Calculated properties

Formula, Space group, System, Theory, E_vac − EF [eV]
LuScSb2, "I41/amd, #141", (001) face, r2SCAN+rVV10, 4.29
Ni3Ga2Si3, "R-3m, #166", "(11-20) face, nonmagnetic calculation", r²SCAN, 4.84